Task: estimate the revPBE result for a neutral H vacancy (4-fold site) in TiNbH4 (R-3m) (24-atom cell).
Answer: density of states within about 0.4 eV of the Fermi energy 0.423 states/eV per atom

Q: What does DFT-r2SCAN give for the neutral point defect Pd_Si (site 2 of 2) in dipalladium silicide (No. 157) (27-atom cell)?
A: The density of states within about 0.4 eV of the Fermi energy is 0.377 states/eV per atom.

Q: What does DFT-PBEsol give for the neutral point defect V_Al (site 1 of 5) in TaWAl₁₀ (No. 149) (36-atom cell) (remark: doubtful)?
A: The density of states within about 0.4 eV of the Fermi energy is 0.385 states/eV per atom.

Q: What does DFT-PBEsol give for the point defect Bi_Se in a sheet of SnPtS₂Se₂ (8.33% Bi) (remark: doubtful)?
A: The density of states within about 0.4 eV of the Fermi energy is 0.139 states/eV per atom.

Task: estimate the DFT-PBE result for the point defect Al_Ge (next to 3 C) in Ge₃C (No. 160) (1 in 21).
Answer: density of states within about 0.4 eV of the Fermi energy 0.129 states/eV per atom

Task: estimate the BLYP result for CoNi₄Al₅ (No. 65).
Answer: density of states within about 0.4 eV of the Fermi energy 0.481 states/eV per atom, spin polarisation in the vicinity of the Fermi level 0.36 % and maximum site-projected spin moment 0.244 Bohr magnetons

Task: estimate the DFT-r2SCAN result for the point defect N_O (next to 2 Ir and 1 Ru) in RuIrO₄ (No. 65) (under -1.5% of biaxial strain in the (100) plane ({110} on the underlying tetragonal axes), 1 in 16).
Answer: density of states within about 0.4 eV of the Fermi energy 0.438 states/eV per atom

Q: What does DFT-PBE give for hexagonal close-packed elemental magnesium?
A: The density of states within about 0.4 eV of the Fermi energy is 0.388 states/eV per atom.

Q: What does DFT-PBEsol give for the point defect Zn_Co (next to 8 Co and 4 Mn) in MnCo₆Pt (No. 123) (4.17% Zn)?
A: The density of states within about 0.4 eV of the Fermi energy is 1.454 states/eV per atom, the spin polarisation in the vicinity of the Fermi level is -20.14 %, the total magnetization of the cell is 43.31 Bohr magnetons and the maximum site-projected spin moment is 2.277 Bohr magnetons.

Q: What does revPBE give for Hf substituting for Ti in alpha-Ti (P63/mmc) (4.17% Hf)?
A: The density of states within about 0.4 eV of the Fermi energy is 1.161 states/eV per atom.

Task: estimate the DFT (LDA) result for Sc2CuAg (Fm-3m).
Answer: density of states within about 0.4 eV of the Fermi energy 0.877 states/eV per atom and ΔE_mix vs. Pm-3m ScAg and Pm-3m ScCu 23.00 meV/atom

Task: estimate the DFT-r2SCAN result for Pb₂TiTaO₆ (No. 123).
Answer: density of states within about 0.4 eV of the Fermi energy 0.283 states/eV per atom